crystal & symmetry & method & volume [Å^3/atom] \\
\hline
Y5Rh2Te2 & No. 64 & r²SCAN+rVV10 & 26 \\
Ba2LaMoO6 & No. 12 & r²SCAN+U & 16 \\